Computed values

Calculations on the (010) surface plane of Li₁₆Ta₁₅SbO₄₈ (Cm) with r²SCAN yield a surface energy of 0.68 J/m².
With r²SCAN, we obtain for the (111) surface plane of RuIn₂ intermetallic (P4/mmm) a surface energy of 1.18 J/m².
With r²SCAN, we obtain for the (311) surface plane of scandium iridium beryllium boride (Sc₂Ir₅BeB₂) (P4/mbm) a surface energy of 2.47 J/m².
Calculations on the (010) surface plane of anhydrite (CaSO₄) (Cmcm) with r²SCAN+rVV10 yield a surface energy of 0.58 J/m².
Calculations on the (001) surface plane of Mn₂FeGa₃ intermetallic (Cmce) with r²SCAN yield a surface energy of 1.40 J/m².
Calculations on the (110) surface plane of Au₆InAl₂ intermetallic (I4/mmm) with r²SCAN+rVV10 yield a surface energy of 0.89 J/m².
Calculations on the (001) surface plane of TiMoPd₆ intermetallic (Pmm2) with r²SCAN yield a surface energy of 1.77 J/m².
With r²SCAN, we obtain for the (303̄1) surface plane of SrAg₅ intermetallic (P6/mmm) a surface energy of 0.84 J/m².
Calculations on the (110) surface plane of ZnMnSi₂O₆ (P2₁/c) with r²SCAN yield a surface energy of 0.91 J/m².
Calculations on the (160) surface of Ga3SiCN3 (Pmn21) with r²SCAN+rVV10 yield a surface energy of 2.40 J/m².
Calculations on the (301̄) surface plane of bismuth scandium sulfide (BiSc₃S₆) (P2₁/m) with r²SCAN+rVV10 yield a surface energy of 0.63 J/m².
With r²SCAN, we obtain for the (001) surface plane of barium iron fluoride (Ba₇Fe₇F₃₄) (C2/m) a surface energy of 0.55 J/m².